Computed values

crystal  space group  case  functional  remark  result
CuYSe₂ (copper yttrium selenide)  #156  -  HISS+SOC  -  computed smallest valence-to-conduction band gap at the same k-point 1.705 eV
TiWSi (titanium tungsten silicide)  #129  -  MVS  -  computed VBM–CBM gap 0.00 eV
CaMo₂O₄ (calcium molybdenum oxide)  #141  -  BEEF-vdW  without LO-TO splitting  maximum zone-center phonon frequency (no LO-TO splitting) 571 cm-1
magnesium boronitride  #123  uniaxial strain ε = -1.2% along [001]  r2SCAN meta-GGA  -  mean ε_trans 0.213 %
LiScNiGe (lithium scandium nickel germanide)  #216  at the lattice parameters of LiScNiSi  rVV10  -  magnetization M 0.00 Bohr magnetons per atom
Mg₂LaNbO₆ (magnesium lanthanum niobium oxide)  #146  -  r2SCAN meta-GGA  without LO-TO splitting  maximum zone-center phonon frequency (no LO-TO splitting) 708 cm-1
Be1 S2 Se2 Zn3  #160  -  SG4  -  effective mass of electrons 0.16 mₑ
Cl1 Na1 Pb1 Se1  #160  -  DFT-LDA  -  formation energy per atom -1.15 eV per atom